DFT results

monoclinic potassium lanthanum terbium sulfide (K₃LaTb₂S₆) (space group C2/m) was studied in DFT-HSE06 (remark: doubtful: it includes the strain energy of another functional's geometry), where its mixing enthalpy with respect to R-3m KTbS₂ and R-3m KLaS₂ equals 4.622 meV/atom.